We ran DFT (PBEsol) on the band of the antisymmetric C-H stretch of CH3 bonded to In (4 modes per cell) at the reacting site after the step O-H* + InMe3 → O-InMe2* + CH4 on hydroxylated (-111) surface of monoclinic HfO2 with 2.3 terminal OH/nm² and 2.3 bridging OH/nm² (1.3 nm² cell) (remark: another conformer than in r2SCAN+rVV10; the product may have lower forms) and found that its average length of the stretching bonds is 1.102 Å. We ran DFT (PBEsol) on the band of the symmetric C-H stretch of CH2 bonded to C and N (the lower in wavenumber of 2 such; one mode per cell) at the reacting site before the step (O)2Hf(NEtMe)2* + H2O → (O)2Hf(NEtMe)(OH)* + HNEtMe (earlier: Hf(NEtMe)4 binds at O-H and loses NEtMe as HNEtMe, then the grafted group loses NEtMe as HNEtMe to another O-H) on amorphous SiO2 surface model (OH coverage = 4.1 nm⁻²) (1.5 nm² cell) (remark: one small patch, and a learned potential made the glass) and found that its average length of the stretching bonds is 1.114 Å. When the band of the antisymmetric Mo-O stretch of O bonded to Mo and Ni (one mode per cell) at the reacting site after the step MoO2Cl2 → MoO2Cl* + Cl* on Ni(111) with no preadsorbed species (0.8 nm² cell) is calculated with DFT (PBEsol) (remark: the product may have lower forms), the average length of the stretching bonds is 1.758 Å. When the band of the Ge-H stretch of GeH bonded to Ge and two Si (one mode per cell) at the reacting site after the step Ge2H6(g) → Ge2H5* + H* (at the two atoms of one dimer (bare Ge and bare Ge)) on adsorbate-free Si(001)-(2x1) (2.4 nm² cell) is calculated with r2SCAN+rVV10 (remark: the product may have lower forms), the average length of the stretching bonds is 1.540 Å and the Cartesian harmonic force constant k coupling the two atoms along their bond is 15.1 eV/Å². When the band of the symmetric Mo-N stretch of N bonded to two C and two Mo (mixed with the torsion of CH3 bonded to N; motion of the slab's own bonds; one mode per cell) at the reacting site after the step SiMe3(NMe2) → SiMe3* + NMe2* on (2×1)-O on Mo(110), 0.5 ML, threefold hollow adsorption (1.1 nm² cell) is calculated with rev-vdW-DF2 (remark: the product may have lower forms), the average length of the stretching bonds is 2.178 Å. We ran rev-vdW-DF2 on the band of the symmetric C-H stretch of CH3 bonded to N (2 modes per cell) at the reacting site after the step N-Hf(NH2)(NMe2)2* + NH3 → N-Hf(NH2)2(NMe2)* + HNMe2 (earlier: Hf(NMe2)4 binds at N-H and loses NMe2 as HNMe2, then NH3 replaces the grafted group's NMe2 with NH2, releasing HNMe2) on β-Si3N4(0001) with 6.0 NH2 and 6.0 NH per nm² (1.5 nm² cell) (remark: the product may have lower forms) and found that its average length of the stretching bonds is 1.113 Å. When the band of the antisymmetric N-C stretch of CH3 bonded to N (mixed with the rock of CH3 bonded to N; one mode per cell) at the reacting site before the step NMe2* → MeN=CH2* + H* (earlier: NMe2 is adsorbed alone) on Ru(0001) with no preadsorbed species (1.0 nm² cell) is calculated with r2SCAN+rVV10, the average length of the stretching bonds is 1.464 Å, the Cartesian harmonic force constant k coupling the two atoms along their bond is 18.3 eV/Å² and the contribution of the assigned motion to the band is 62 %. When the band of the N-C stretch of CH2 bonded to C and N (mixed with the N-C stretch of CH3 bonded to N; 2 modes per cell) at the reacting site after the step N-H* + Hf(NEtMe)4 → N-Hf(NEtMe)3* + HNEtMe on AlN(10-10) slab with a single H adsorbed on every top-layer N and a single NH2 on every top-layer Al (0.9 nm² cell) is calculated with DFT (PBEsol) (remark: the product may have lower forms), the average length of the stretching bonds is 1.450 Å. We ran rev-vdW-DF2 on the band of the S-H stretch of SH bonded to Hf and Zn (2 modes per cell) at the reacting site after the step S-H* + HfCl4 → S-HfCl3* + HCl on sphalerite-type ZnS(110) with a 2:1 mix of molecular and dissociated (SH + H) H2S, totaling one molecule per surface Zn (1.2 nm² cell) (remark: the product may have lower forms) and found that its average length of the stretching bonds is 1.356 Å. When the band of the antisymmetric C-H stretch of CH3 bonded to N (2 modes per cell) at the reacting site before the step NMe2* + H* → HNMe2 (earlier: HNMe2 dissociates at a bond to H) on Ir(111) with no preadsorbed species (1.0 nm² cell) is calculated with rev-vdW-DF2, the average length of the stretching bonds is 1.105 Å. When the band of the O-H stretch of weakly hydrogen-bonded OH bonded to two Al (the higher in wavenumber of 2 such; one mode per cell) at the reacting site before the step O-SiMe3* + AlMe3 → O-AlMe2* + SiMe4 (earlier: SiMe3(NMe2) binds at O-H and loses NMe2 as HNMe2) on hydroxylated α-Al2O3(0001), with 15.3 bridging OH per nm² (1.4 nm² cell) is calculated with DFT (PBEsol), the average length of the stretching bonds is 0.967 Å. We ran r2SCAN+rVV10 on the band of the Si-O stretch of O bonded to Ga and Si (one mode per cell) at the reacting site before the step O-H* + O-Si(SiCl3)Cl2* → (O)2Si(SiCl3)Cl* + HCl (earlier: Si2Cl6 binds at O-H and loses Cl as HCl; SiCl3 = trichlorosilyl) on amorphous InGaZnO4 surface model (OH coverage = 6.9 nm⁻²) (1.2 nm² cell) (remark: one small patch, and a learned potential made the glass) and found that its average length of the stretching bonds is 1.589 Å and its Cartesian harmonic force constant k coupling the two atoms along their bond is 33.6 eV/Å².